crystal & space group & case & functional & remark & result & expt. \\
\hline
rhombohedral Sn$_{2}$CGe & R3m, #160 & +2.25% biaxial strain in the (0001) plane & LDA & - & electronic density of states near the Fermi level (within about 0.2 eV) 0.169 states/eV per atom; mean Fermi speed 4.204 10⁵ m/s; total energy per atom referenced to zero strain 9.158 meV per atom; mean biaxial stress (tension positive) 3.125 GPa & - \\
PdCd3 & Pm-3m & - & revTPSS & - & electronic density of states near the Fermi level (within about 0.2 eV) 0.303 states/eV per atom; mean Fermi speed 12.20 10⁵ m/s & - \\
Ag & Cmcm & - & PBEsol & - & electronic density of states near the Fermi level (within about 0.2 eV) 0.241 states/eV per atom; mean Fermi speed 13.00 10⁵ m/s & - \\
tetragonal Si$_{2}$CGe & P$\bar{4}$m2, #115 & - & r2SCAN & - & electronic density of states near the Fermi level (within about 0.2 eV) 0.116 states/eV per atom & - \\
orthorhombic NbTaO$_{4}$ & Cmmm, #65 & at 6 GPa & PBEsol & - & electronic density of states near the Fermi level (within about 0.2 eV) 0.448 states/eV per atom & - \\
hexagonal HfTiSi & P6$_{3}$/mmc, #194 & +2.4% biaxial strain in the (0001) plane, other dimensions held & LDA & doubtful & electronic density of states near the Fermi level (within about 0.2 eV) 0.413 states/eV per atom & - \\
B2 FeCo & Pm$\bar{3}$m, #221 & +3% uniaxial strain along [111] & PBEsol & - & electronic density of states near the Fermi level (within about 0.2 eV) 0.750 states/eV per atom; mean Fermi speed 3.681 10⁵ m/s; spin polarization near E$_{F}$ -59.67 %; highest spin moment of any atom 2.729 Bohr magnetons; total energy per atom referenced to zero strain 9.848 meV per atom; axial stress under uniaxial loading (tensile positive) 9.470 GPa & unstrained FeCo (Pm-3m): ordered moment 2.9 μB (for Fe) \\
rocksalt BiY & Fm$\bar{3}$m, #225 & - & PBEsol & - & electronic density of states near the Fermi level (within about 0.2 eV) 0.153 states/eV per atom; mean Fermi speed 7.469 10⁵ m/s; G$_{Hill}$ 32.53 GPa; Young's modulus (Voigt–Reuss–Hill average) 82.59 GPa; elastic modulus C$_{11}$ 146.6 GPa; elastic modulus C$_{12}$ 16.34 GPa & - \\
PtNiGeSi & Pm & - & SCAN & - & electronic density of states near the Fermi level (within about 0.2 eV) 0.322 states/eV per atom & - \\
CsCl-type ZnPd & - & - & LDA & - & electronic density of states near the Fermi level (within about 0.2 eV) 0.417 states/eV per atom; mean Fermi speed 6.628 10⁵ m/s & - \\
L10 FeNi & - & -4.5% biaxial strain in the (001) plane, other dimensions held & PBEsol & - & electronic density of states near the Fermi level (within about 0.2 eV) 0.719 states/eV per atom; mean Fermi speed 3.996 10⁵ m/s; spin polarization near E$_{F}$ -5.56 %; highest spin moment of any atom 2.286 Bohr magnetons; total energy per atom referenced to zero strain 70.58 meV per atom; mean biaxial stress (tension positive) -26.58 GPa & unstrained Fe0.5Ni0.5 (alloy, Fm-3m): ordered moment 2.6 μB (for Fe, neutron diffraction and magnetometry) \\
tetragonal FeMnSe$_{2}$ & P$\bar{4}$m2, #115 & - & r2SCAN & - & electronic density of states near the Fermi level (within about 0.2 eV) 0.421 states/eV per atom; mean Fermi speed 4.027 10⁵ m/s; spin polarization near E$_{F}$ 12.51 %; highest spin moment of any atom 2.542 Bohr magnetons & - \\
tetragonal CuCoNb$_{2}$ & P4/mmm, #123 & - & r2SCAN & - & electronic density of states near the Fermi level (within about 0.2 eV) 0.494 states/eV per atom; mean Fermi speed 4.308 10⁵ m/s; spin polarization near E$_{F}$ 5.90 %; highest spin moment of any atom 1.763 Bohr magnetons & - \\
hexagonal VLiNBr & P$\bar{6}$m2, #187 & at 4 GPa & LDA & - & electronic density of states near the Fermi level (within about 0.2 eV) 0.535 states/eV per atom; spin polarization near E$_{F}$ -17.05 %; highest spin moment of any atom 0.694 Bohr magnetons & - \\
beta′-AgZn & Pm-3m & -1.5% biaxial strain in the (001) plane & PBEsol & - & electronic density of states near the Fermi level (within about 0.2 eV) 0.242 states/eV per atom; mean Fermi speed 14.73 10⁵ m/s; mean biaxial stress (tension positive) -0.218 GPa & - \\
cubic Mg & Fm$\bar{3}$m, #225 & - & PBEsol+D3(BJ) & - & electronic density of states near the Fermi level (within about 0.2 eV) 0.447 states/eV per atom; mean Fermi speed 11.43 10⁵ m/s; G$_{Hill}$ 17.79 GPa; Young's modulus (Voigt–Reuss–Hill average) 46.62 GPa; elastic modulus C$_{11}$ 51.24 GPa; elastic modulus C$_{12}$ 35.71 GPa & Mg (P63/mmc): shear modulus 16.2 GPa; Mg (hcp, P63/mmc): Young's modulus 45 GPa (298 K) \\
tetragonal MoTiLi$_{2}$O$_{6}$ & P4/mmm, #123 & at 20 GPa & PBE & doubtful & electronic density of states near the Fermi level (within about 0.2 eV) 0.064 states/eV per atom & - \\
monoclinic Fe$_{3}$Mn & P2/m, #10 & +3.38% shear strain between [001] and [010] & PBEsol & - & electronic density of states near the Fermi level (within about 0.2 eV) 1.092 states/eV per atom; mean Fermi speed 2.637 10⁵ m/s; spin polarization near E$_{F}$ 42.06 %; highest spin moment of any atom 2.089 Bohr magnetons; total energy per atom referenced to zero strain 5.550 meV per atom; shear stress component 4.817 GPa & - \\
CrTaNb2N4 & R-3m & on the lattice of TiTaNb2N4 & LDA & - & electronic density of states near the Fermi level (within about 0.2 eV) 0.476 states/eV per atom; spin polarization near E$_{F}$ 8.42 %; highest spin moment of any atom 2.198 Bohr magnetons & - \\
hexagonal NbN & P6$_{3}$mc, #186 & - & PBE & - & electronic density of states near the Fermi level (within about 0.2 eV) 0.300 states/eV per atom; mean Fermi speed 3.247 10⁵ m/s; E − E(P63/mmc) 190.1 meV per atom & - \\
hexagonal NbTaC$_{2}$ & P$\bar{6}$m2, #187 & on the lattice of TaNbN2 & r2SCAN & - & electronic density of states near the Fermi level (within about 0.2 eV) 0.477 states/eV per atom; mean Fermi speed 4.683 10⁵ m/s & - \\
antiperovskite AlFe$_{3}$C & - & +1.5% uniaxial strain along [001], other dimensions held & PBE & - & electronic density of states near the Fermi level (within about 0.2 eV) 0.941 states/eV per atom; spin polarization near E$_{F}$ -55.74 %; highest spin moment of any atom 1.077 Bohr magnetons & - \\
Ti5RuAlC3 & R3m & - & WC & - & electronic density of states near the Fermi level (within about 0.2 eV) 0.428 states/eV per atom & - \\
AlNb$_{2}$C MAX phase & - & -3% biaxial strain in the (11-20) plane & PBE & - & electronic density of states near the Fermi level (within about 0.2 eV) 0.384 states/eV per atom; total energy per atom referenced to zero strain 28.97 meV per atom; mean biaxial stress (tension positive) -10.76 GPa & - \\